DFT results

CsRbH₂Br₂Cl₂ (C2, no. 5) by rSCAN (remark: doubtful: it includes the strain energy of another functional's geometry) => formation energy referenced to the I422 phases of CsRbH₂Cl₄ and CsRbH₂Br₄ -2.047 meV per atom